First-principles data

Task: estimate the isotropic Eliashberg theory in r2SCAN result for Ti4CN2 (Cmmm).
Answer: isotropic Eliashberg T<sub>c</sub> (r2SCAN) 0.0 K

Q: What does isotropic Eliashberg theory in r2SCAN give for Cr<sub>3</sub>BeSiB<sub>4</sub> (Imm2, orthorhombic)?
A: The isotropic Eliashberg T<sub>c</sub> (r2SCAN) is 0.7 K.

Task: estimate the isotropic Eliashberg theory in r2SCAN result for Ti<sub>4</sub>SiC<sub>3</sub> (R-3m, rhombohedral).
Answer: isotropic Eliashberg T<sub>c</sub> (r2SCAN) 0.0 K

Task: estimate the isotropic Eliashberg theory in r2SCAN result for Ba<sub>2</sub>Pt<sub>2</sub>Ag (Immm, orthorhombic).
Answer: isotropic Eliashberg T<sub>c</sub> (r2SCAN) 0.0 K

Q: What does isotropic Eliashberg theory in r2SCAN give for TaMo<sub>2</sub>S<sub>6</sub> (P6<sub>3</sub>/mcm, hexagonal)?
A: The isotropic Eliashberg T<sub>c</sub> (r2SCAN) is 0.9 K.

Q: What does isotropic Eliashberg theory in r2SCAN give for BiPd<sub>4</sub>Te<sub>7</sub> (R3, rhombohedral)?
A: The isotropic Eliashberg T<sub>c</sub> (r2SCAN) is 3.9 K.

Task: estimate the isotropic Eliashberg theory in r2SCAN result for LiLaMg<sub>2</sub> (P4<sub>2</sub>/mmc, tetragonal).
Answer: isotropic Eliashberg T<sub>c</sub> (r2SCAN) 0.0 K

Task: estimate the isotropic Eliashberg theory in r2SCAN result for Be<sub>4</sub>ZnSiC<sub>4</sub> (P-4m2, tetragonal).
Answer: isotropic Eliashberg T<sub>c</sub> (r2SCAN) 11.5 K